Simulation summary

Crystal & Space group & Theory & Elastic shear modulus [GPa] & Modulus of elasticity [GPa] \\
\hline
Ba2C3 & C2/m & DFT-r2SCAN & 14 & 37 \\
Sc2Re3Si & P63/mmc & DFT-r2SCAN & 97 & 252 \\
TaY$_5$N$_6$ & C2/m & DFT-r2SCAN & 142 & 343 \\
Pd$_{11}$Sb$_2$As$_2$ & Fd$\bar{3}$m & DFT-r2SCAN & 44 & 120 \\
ordered AgAlSe$_{0.5}$S$_{1.5}$ & C2 & r²SCAN+rVV10 & 17 & 48 \\
Al$_8$Y$_2$SrC$_8$ & P2/m & DFT-r2SCAN & 88 & 212 \\
Mn$_6$TaSi$_6$ & P6/mmm & DFT-r2SCAN & 139 & 332 \\
CoLa$_5$S$_4$ & I4/m & DFT-r2SCAN & 38 & 95 \\